Computed values

Calculations on rhombohedral AgAlS₂ (R3m, rhombohedral) with HSE06 yield a photon energy at which the absorption coefficient reaches 10 μm⁻¹ of 3.775 eV, an optical reflectance for 589 nm light of 19.75 %, a refractive index n (λ = 589 nm) of 2.599, an absorption index k at 589 nm of 0.000, a refractive index n (λ = 193 nm) of 2.681 and an absorption index k at 193 nm of 1.282. In the lab, AgAlS2 (chalcopyrite, I-42d) shows a refractive index of 2.3.
With LDA, we obtain for C2CuN2Se2 (C2/m) a net magnetic moment μ of 0.0 μ_B/atom.
Calculations on cubic Ba₄Pd (Pm-3m, cubic) (lattice parameters set to Ba₄Ni values) with MS-B86bl yield a DOS near E_F (about ±0.2 eV) of 0.817 states/eV per atom.
Calculations on orthorhombic TaMoAsP (Imm2, orthorhombic) with r2SCAN yield a formation energy of -0.6 eV atom⁻¹.
Calculations on tetragonal Mn₃Pt (P-4m2, tetragonal) with PBEsol+DMFT yield a largest local d moment surviving at long times in the paramagnet of 2.951 Bohr magnetons and a maximum equal-time d-shell moment of 3.287 Bohr magnetons.
With r2SCAN+D3(BJ), we obtain for monoclinic C₃H₃BrN₂S₃ (P2₁/m, monoclinic) ((001) in-plane biaxial strain of -0.5%) (remark: doubtful) a CBM effective mass of 3.57 m_0.
Calculations on MgMoSe4 (P2/c) with r2SCAN yield a volumetric mass density of 5.120 g/cm3, a mean nearest-neighbour distance of 2.456 Å, a unit-cell edge length a of 5.875 Å, a lattice constant b of 7.649 Å, a c lattice constant of 6.294 Å and a lattice parameter β (conventional cell) of 90.15 degrees.
With MACE-MPA-0 (machine-learned potential), we obtain for tetragonal Nb₂Ir₂In (P4/mbm, tetragonal) (remark: without LO-TO splitting) a highest phonon wavenumber at q = 0 (without LO–TO splitting) of 212 cm^-1.